{"formula": "CsGeCl3", "sg": "P21/m", "xc": "PET-OMat-S (machine-learned potential)", "enthalpy of formation [eV per atom]": -1.54}
{"formula": "Mo3CrN4", "sg": "P-6m2", "xc": "DFT-PBE", "remark": "doubtful", "enthalpy of formation [eV per atom]": -0.39}
{"formula": "TiMo2Si6", "sg": "C222", "xc": "DFT-PBEsol", "enthalpy of formation [eV per atom]": -0.61}
{"formula": "CsRbCd2Br6", "sg": "Fm-3m", "xc": "PBE+D3(BJ)", "enthalpy of formation [eV per atom]": -1.43}
{"formula": "Bi2Sb2SeTe5", "sg": "Cm", "xc": "DFT-PBE", "remark": "doubtful: it includes the strain energy of another functional's geometry", "enthalpy of formation [eV per atom]": -0.16}
{"formula": "InGaSb2", "sg": "Cm", "xc": "PET-OMAD-S (machine-learned potential)", "enthalpy of formation [eV per atom]": -0.08}
{"formula": "ZrTiSe4", "sg": "P2/m", "case": "two-dimensional crystal, 1 ML", "xc": "PET-OMAD-S (machine-learned potential)", "remark": "doubtful: it includes the strain energy of another functional's geometry", "enthalpy of formation [eV per atom]": -1.20}
{"formula": "AlInSc2O6", "sg": "Cm", "xc": "DFT-PBEsol", "enthalpy of formation [eV per atom]": -2.91}